Calculations on the gas-phase abstraction Zn(CH3)2 + OH → Zn(CH2)(CH3) + H2O with ωB97X-D3(BJ) yield a Hirshfeld charge on the Zn in the first product of 0.46 e, a O-H distance (new bond in the second product) of 0.96 Å, a O-H Mayer bond order (new bond in the second product) of 1.00 and a Hirshfeld charge on the O in the second product of -0.33 e.

With ωB97X-D3(BJ), we obtain for the abstraction reaction Zn(C$_2$H$_5$)$_2$ + H → Zn(C$_2$H$_4$)(C$_2$H$_5$) + H$_2$ in the gas phase a Hirshfeld charge on the Zn in the first product of 0.46 e, a H-H distance (new bond in the second product) of 0.76 Å and a H-H Mayer bond order (new bond in the second product) of 1.00.